Computed values

AgZnIrF6 [P-31c] | r2SCAN | first-neighbor distance r(Ir–F) 2.02 angstrom | first-neighbor distance r(Zn–F) 2.04 angstrom | first-neighbor distance r(Ag–F) 2.44 angstrom
Ag<sub>2</sub>HfSc<sub>3</sub> [P4/mmm, #123] | r2SCAN | enthalpy of formation -0.15 eV atom⁻¹
NiZr<sub>3</sub>Ge<sub>3</sub> [C2/m, #12] | r2SCAN | bulk elastic modulus 145 GPa
UAg<sub>2</sub>NaCl<sub>8</sub> [P-1, #2] | HSE06 | highest U on-site moment magnitude within atom-centered spheres 1.07 Bohr magnetons
AuCu<sub>5</sub> [Cmmm, #65] | r2SCAN | ρλ figure of merit along the worst transport axis 8.74 ×10⁻¹⁶ Ω m²
C<sub>20</sub>H<sub>31</sub>N<sub>8</sub>O<sub>11</sub>V<sub>3</sub>Zn<sub>2</sub> [P1, #1] | r2SCAN+rVV10 | elastic constant C<sub>24</sub> 3.9 GPa | elastic constant C<sub>25</sub> 4.6 GPa | elastic constant C<sub>26</sub> 2.7 GPa | elastic constant C<sub>34</sub> -1.7 GPa | elastic constant C<sub>35</sub> 3.0 GPa | elastic constant C<sub>36</sub> -0.7 GPa
ordered Hf<sub>0.75</sub>Zr<sub>0.25</sub>V<sub>2</sub> [P3m1, #156] | r2SCAN | net magnetic moment μ 0.33 μB/atom
Rh<sub>4</sub>Mg<sub>3</sub>Th [R-3m, #166] | r2SCAN | Re(ε) at 633 nm 4.7 | imaginary relative permittivity (2nk) at 633 nm 24